Compound & Symmetry & Theory & Result \\
\hline
chalcopyrite AgGaTe$_{2}$ & - & a fit to the RPA's screening (on r2SCAN's bands) & inverse range of the screening 1.15 Å⁻¹ \\
Ba$_{3}$WN$_{4}$ & No. 61 & HSEsol & calculated band gap 2.9 eV \\